DFT results

PBEsol gives LiH2OCl (space group Cmcm) a mean electron effective mass of 0.46 m_e.
GFN1-xTB (tight binding) predicts that an isolated sheet of ordered W0.5Mo0.5Se2 (under an in-plane biaxial strain of +1%) has a mean electron effective mass of 0.54 m_e.
GLLB-SC predicts that chalcopyrite ZnSiAs2 has a mean electron effective mass of 0.37 m_e.
r2SCAN predicts that rock-salt NaBr (space group Fm-3m) has a mean electron effective mass of 0.33 m_e.
PBEsol predicts that BaLaBiI8 (space group C2, No. 5) has a mean electron effective mass of 0.49 m_e.
r2SCAN predicts that ordered Hf0.25Zr0.75O2 (space group I-42m, No. 121) ((110) biaxial strain, ε = -0.75%) has a mean electron effective mass of 0.83 m_e.
PBEsol gives TiSiO4 (space group P2/c, No. 13) (under 8 GPa pressure) (remark: doubtful) a mean electron effective mass of 2.11 m_e.
PBEsol gives HfGeO4 (space group Cmmm, No. 65) a mean electron effective mass of 0.34 m_e.
LDA gives BaSrZr2O6 (space group Amm2, No. 38) (+0.75% strain applied along the [010] axis) a mean electron effective mass of 0.50 m_e.
PBE gives InAl2Sb3 (space group P1, No. 1) (remark: doubtful: it relaxed to a cell whose proportions differ from the given one's by over 8%) a mean electron effective mass of 0.04 m_e.
vdW-DF2 predicts that HfGe2SiO8 (space group Pm, No. 6) (cell parameters taken from HfTi2SiO8) has a mean electron effective mass of 0.24 m_e.
rev-vdW-DF2 predicts that Se5S (space group P1) (+2% uniaxial strain along [001], other dimensions held) has a mean electron effective mass of 0.15 m_e.
PBEsol predicts that Hg2PbS2Se (space group I-4m2, No. 119) has a mean electron effective mass of 0.28 m_e.
LDA predicts that FeGa3 (space group P42/mnm) (-1.2% biaxial strain in the (001) plane) has a mean electron effective mass of 0.87 m_e.
PW91 predicts that alpha-PbO2-type GeO2 (space group Pbcn, No. 60) has a mean electron effective mass of 0.20 m_e.
rev-vdW-DF2 gives an isolated sheet of ordered MgBr1.5Cl0.5 a mean electron effective mass of 0.36 m_e.
PBE predicts that SnPbGeSi3N8 (space group Pm, No. 6) has a mean electron effective mass of 0.35 m_e.
PBE gives YScAlN3 (space group C2/m, No. 12) (+1.2% strain applied along the [001] axis) a mean electron effective mass of 0.29 m_e.
PBE+D3(BJ) predicts that GeC (space group R-3m, No. 166) (under 6 GPa pressure) (remark: doubtful: the gap is so narrow that the bands may be inverted) has a mean electron effective mass of 0.25 m_e.
vdW-DF-cx gives YAl3O6 (space group C2/m, No. 12) ((001) biaxial strain, ε = -1.2%) a mean electron effective mass of 0.41 m_e.
r2SCAN+D3(BJ) gives In3GaSe4 (space group Pm) a mean electron effective mass of 0.13 m_e.
WC predicts that TaNbO5 (space group I4mm, No. 107) (under 6 GPa pressure) has a mean electron effective mass of 0.37 m_e.
WC predicts that LiNbO3-type MgSiO3 ((0001) biaxial strain, ε = +1.2%) has a mean electron effective mass of 0.41 m_e.
PBE gives Rb2LiBiCl6 (space group P4/mmm, No. 123) a mean electron effective mass of 0.24 m_e.